We ran r2SCAN meta-GGA on an O atom (bonded to 4 In; 3.83 Å from the defect) at an O vacancy holding one H (charge +1; as H on metal; the missing O was bonded to 3 In and 1 Zn; nearest metals In at 2.1 Å, In at 2.2 Å, Zn at 2.2 Å, In at 2.4 Å and Ga at 2.9 Å) in amorphous In-Ga-Zn-O (In:Ga:Zn = 3:1:1) (remark: such values missed their lab check; a learned potential made the glass) and found that its C_Q(¹⁷O) is 1.34 MHz and its electric-field-gradient (EFG) asymmetry η is 0.78.
When an O atom (bonded to 4 In at 2.12 to 2.29 Å) in glassy In2O3 (defect-free, melt-quenched sample 6) is calculated with HSE06 on r²SCAN geometries (remark: such values missed their lab check; a learned potential made the glass; the sign means little, as η is near 1), the C_Q(¹⁷O) is 1.89 MHz.